DFT results

compound; space group; case; functional; E_surf [J/m^2]
CeRu2Si2; I4/mmm; (101) slab, top layer Si, then Ru; r2SCAN; 2.2
As2SrZn2; P-3m1; (0001) slab, top layer Zn, then As; r2SCAN; 0.5